Calculated properties

[GGA-PBEsol] monoclinic Na2CuAg3Cl6 (space group No. 5), -1.2% (100) biaxial strain: energy relative to the unstrained cell = 0.556 meV/atom, mean in-plane stress, positive in tension = -0.286 GPa
[PBEsol+DMFT] rhombohedral RbCrS2 (space group No. 160), -2% (10-10) biaxial strain: largest lasting moment of a d shell in the paramagnet = 3.140 μB, largest instantaneous moment of a d shell = 3.340 μB
[r2SCAN+SOC] GaAl3P2Sb2 (space group Cm) (remark: doubtful: it includes the strain energy of another functional's geometry): formation energy = -0.42 eV per atom
[HSE06 hybrid DFT] tetragonal BeMg3Se4 (space group No. 121): lowest optical phonon at the zone centre (negative if imaginary) = 90.47 cm⁻¹
[r2SCAN meta-GGA] orthorhombic MnW3B8 (space group No. 69) (remark: not the ground state; doubtful: the cell and its end members may not have kept one structure): energy of mixing from MnB2 and WB2 in the P6/mmm structure = -41.93 meV/atom
[r2SCAN+D3(BJ)] CdAlInO4 (space group Imma): volume = 12.0 Å³ per atom
[HSE06 hybrid DFT] KCaYF6 (space group P-6) (remark: without LO-TO splitting): highest zone-center phonon = 418 cm⁻¹
[r2SCAN meta-GGA] monoclinic CaAg2SiSe2S2 (space group No. 5): calculated band gap = 0.73 eV
[r2SCAN meta-GGA] rhombohedral Rb4KH5 (space group No. 166), same cell size and shape as Cs4KH5: calculated smallest direct gap = 3.405 eV
[GGA-PBEsol] tetragonal KLiMgSe2 (space group No. 119): volume = 24.4 Å³ per atom
[GGA-PBEsol] orthorhombic Ni3RhAl6 (space group No. 38): density of states within about 0.4 eV of the Fermi level = 0.350 states/eV per atom, shear modulus (Hill average) = 58.30 GPa, Young's modulus (Hill average) = 155.6 GPa, highest zone-centre vibration of the computed cell = 396.6 cm⁻¹, energy of mixing from Ni2Al3 and Rh2Al3 in the I4/mmm structure = 9.678 meV/atom, Poisson's ratio (Hill average) = 0.334
[HISS] AgCu5 (space group P4/mmm), at 20 GPa: lowest optical phonon at the zone centre (negative if imaginary) = 93.57 cm⁻¹